With HSE06 on r2SCAN geometries, we obtain for a Ga atom (bonded to 5 O; 3.67 Å from the defect) at an O vacancy (charge 0; the missing O was bonded to 1 In, 1 Ga and 1 Zn; nearest metals Ga at 1.5 Å, Zn at 1.8 Å, In at 1.8 Å, In at 3.4 Å and Zn at 3.4 Å) in a-InGaZnO4 cooled at a rate of 3 × 10¹² K/s (remark: such values missed their lab check; a learned potential made the glass) a quadrupole coupling C_Q of ⁷¹Ga of -13.0 MHz. With DFT-r2SCAN, we obtain for a Ga atom (bonded to 4 O; 3.99 Å from the defect) at an O vacancy holding two H (charge +2; as one H on metal and a hydroxyl; the missing O was bonded to 4 Ga; nearest metals Ga at 1.8 Å, Ga at 2.1 Å, Ga at 2.2 Å, Ga at 2.4 Å and Ga at 3.3 Å) in amorphous Ga2O3 (remark: such values missed their lab check; a learned potential made the glass) a quadrupole coupling C_Q of ⁷¹Ga of -3.7 MHz and a field-gradient asymmetry η of 0.46.